Calculated properties

bare W(100), one impact of a neutral 8 eV He atom, incident along the normal, on a line that passes 0.35 Å from W 1.5 Å below the top and 1.87 Å from W 3.1 Å below the top, slab at 0 K, depths below the host's highest atom, negative above it by r2SCAN molecular dynamics (remark: one trajectory, not a mean) → gain in potential energy (at 0.7 fs) 0.11 eV, gain in potential energy (at 4 fs) 0.36 eV, gain in potential energy (at 7.5 fs) 0.98 eV, gain in potential energy (at 11.1 fs) 2.19 eV, gain in potential energy (at 15.2 fs) 3.80 eV, gain in potential energy (at 20 fs) 7.15 eV
Cl-terminated Si(100)-(2×1) (one Cl per dimer atom), one impact of a neutral 25 eV Ar atom, incident along the normal, aimed at a point 0.1 Å from the middle of the widest gap between the top atoms, on a line that passes 1.90 Å from Si 1.2 Å below the top and 0.15 Å from Si 2.5 Å below the top, slab at 0 K, depths below the host's highest atom, negative above it by r2SCAN molecular dynamics (remark: one trajectory, not a mean) → gain in potential energy (at 37.3 fs) 1.17 eV, gain in potential energy (at 43.4 fs) 3.27 eV, gain in potential energy (at 56.9 fs) 13.81 eV, gain in potential energy (at 102.7 fs) 17.54 eV, gain in potential energy (at 268.3 fs) 13.87 eV, gain in potential energy (at 388 fs) 13.28 eV